Simulation summary

[PBEsol] TaNbInC [P-6m2]: volume per atom = 15.4 A^3/atom
[HSE06] FrLuS₂ [#166]: volume per atom = 28.8 A^3/atom
[BEEF-vdW] IrRhZnAl [#215]: volume per atom = 13.9 A^3/atom
[PBEsol] Ti₃Ir₃Si₂Ge [#174]: volume per atom = 14.5 A^3/atom
[PET-MAD-S 1.6 (machine-learned potential)] La4SnPbGe4 [P4/m]: volume per atom = 26.7 A^3/atom
[PBEsol] BaSr2Ag3O6 [C2/m] (remark: doubtful: it relaxed to a cell whose proportions differ from the given one's by over 8%): volume per atom = 15.1 A^3/atom
[PET-OMAD-S (machine-learned potential)] InGa₃Al₂N₆ [#5]: volume per atom = 11.7 A^3/atom
[PBEsol] Mg₄Pt₃ [#166]: volume per atom = 17.3 A^3/atom
[r²SCAN] Ca₄MgTeS₄ [#71]: volume per atom = 23.8 A^3/atom
[MACE-MPA-0 (machine-learned potential)] Cs2TlAs [Amm2]: volume per atom = 45.9 A^3/atom
[HSE06] Mg₂MnCdS₂Te₂ [#8]: volume per atom = 28.1 A^3/atom
[PBEsol] Pd₃Se₄ [#12]: volume per atom = 18.9 A^3/atom